Calculated properties

| crystal | symmetry | case | functional | remark | result |
|---|---|---|---|---|---|
| α-cristobalite SiO2(101) with 4.9 single silanols per nm² | - | N atom (in C6H19N3Sb; bonded to H, 2 C and Sb) of reacted Sb(NMe2)3 (turned into C6H19N3Sb (with H from the slab, on O)), coverage 0.61 per nm² | r2SCAN on r2SCAN+rVV10 geometries | other products may be lower; less sure, as electrons probably drifted into a level that the hole pulls down | q_Bader(N) with the core hole (hole charge included) -1.24 e; core-hole-induced increase in the adsorbate's Bader electron count (overestimates CT) 0.09 |
| a-Si3N4 with 4.3 NH2/nm² and 4.3 NH/nm² | - | dichlorodimethylsilane adsorbed, 1.16 nm² cell | transition-state theory on r2SCAN+rVV10 | not checked against measurements; one patch of a glass that a learned potential made; the slab has a lower form | Arrhenius activation energy of molecular desorption at 250 °C 0.45 eV; log10 of the frequency factor for molecular desorption in s⁻¹ at 250 °C 17.3; log10 of the rate constant for non-dissociative desorption in s⁻¹ at 150 °C 11.9; log10 of the rate constant for non-dissociative desorption in s⁻¹ at 250 °C 13.0 |
| gas-phase ion-pair formation e⁻ + GaMe(O2CH) → GaMe⁺ + O2CH⁻ + e⁻ | - | - | CCSD(T)//ωB97X-D3(BJ) | not checked against measurements | thermodynamic threshold energy at 0 K 7.57 eV |
| 2H-WSe2 | P63/mmc, no. 194 | N substitutional on Se, 2H polytype, at the measured lattice, charge -1, atom: W with 1 N at 2.02 Å and 5 Se at 2.54 to 2.55 Å, 2.0 Å from the defect | r2SCAN | - | ground-state q_Bader(W) 1.32 e; shift in the QTAIM atomic charge of W from its value in the defect-free crystal 0.22 e |